Computed values

Al2InN2Sb [P3m1] | HSE06 hybrid DFT (remark: doubtful: it includes the strain energy of another functional's geometry) | enthalpy of formation -0.18 eV atom⁻¹
Ni7Pt5 [Cm] | EAM (force field) (remark: without LO-TO splitting) | highest Γ-point phonon frequency 272 cm^-1
PdNi2Ti [P4/mmm] | mBEEF | volume 12.4 Å³ per atom
Sn2Ru2Sr [I4/mmm] | r2SCAN meta-GGA | enthalpy of formation -0.27 eV atom⁻¹
C12H30I4N2 [C2/m], at p = 6 GPa | PBEsol+D3(BJ) | theoretical minimum vertical band gap 1.888 eV
GaCr2N [R3m], collinear AFM, moments changing sign from one (11-20) plane to the next | HSE06 hybrid DFT | theoretical VBM–CBM gap 0.00 eV
Lu3HfN4 [Cmmm] | r2SCAN meta-GGA | theoretical VBM–CBM gap 0.00 eV
Sn2SSe [R3m] | DFT-LDA | enthalpy of formation -0.42 eV atom⁻¹
HfVSe3Te [Pm], spins ferromagnetic | MVS | magnetic moment 0.20 μ_B/atom
Ru5Nb4Ta [P2/m], [001] axis strained uniaxially by +0.8% | r2SCAN meta-GGA | theoretical VBM–CBM gap 0.00 eV
ZnCa2Sb2 [C2/m], +2% equibiaxial strain in (010) | DFT-LDA | electronic DOS in a window of about ±0.2 eV centered on the Fermi energy 0.131 states/eV per atom
HgYCsSe3 [Cmcm], [010] axis strained uniaxially by -0.75% | HSE06 hybrid DFT | theoretical minimum vertical band gap 2.386 eV | strain energy 0.185 meV/atom | σ_uniaxial (tensile > 0) -0.219 GPa; vs experiment: unstrained HgYCsSe3 (orthorhombic, Cmcm): optical gap 2.54 eV (single crystal, (001) face)
L12 TiPd3 [Pm-3m], +1.2% biaxial strain in the (111) plane | DFT-LDA (remark: doubtful: the average over energy may be far from the value at the Fermi level itself, and can even change the other way) | electronic DOS in a window of about ±0.2 eV centered on the Fermi energy 0.558 states/eV per atom | average Fermi velocity 2.103 10⁵ m/s
ilmenite cadmium metastannate [R-3], [1-100] axis strained uniaxially by -2.4% | PET-MAD-S 1.6 (machine-learned potential) | strain energy 4.150 meV/atom | σ_uniaxial (tensile > 0) -4.229 GPa
Cd2ZnC10N4O8H14Cl4 [P-1] | r2SCAN+rVV10 (remark: doubtful) | conduction-band effective mass 6.22 m0
Sn3PbO8 [Pm], -1% biaxial strain in the (001) plane | DFT-LDA | strong optical absorption onset E_onset at 10 μm⁻¹ 2.363 eV | reflectivity R(λ = 589 nm) 19.40 % | refractive index at 589 nm 2.510 | Im(ñ) at 589 nm 0.368 | refractive index at 193 nm 2.212 | Im(ñ) at 193 nm 0.564